Computed values

formula  symmetry  system  functional  result
monoclinic Mg2AlGaTe2Se3  C2/m  -  BEEF-vdW  enthalpy of mixing ΔH_mix from the P-3m1 end members Mg2Ga2Te2Se3 and Mg2Al2Te2Se3 -0.873 meV per atom
tetragonal Mg3Ge2 (100) surface  P4_32_12  thickness t = 8.0 Å  PBEsol  DOS within ~0.2 eV of E_F 0.234 states/eV per atom
BaSeAsPO8  Cm  -  SevenNet-0 (machine-learned potential)  volume 16.0 Å³ per atom
monoclinic Ba2PtPd (100) surface  P2_1/m  thickness t = 11.4 Å  r2SCAN  calculated E_gap 0.00 eV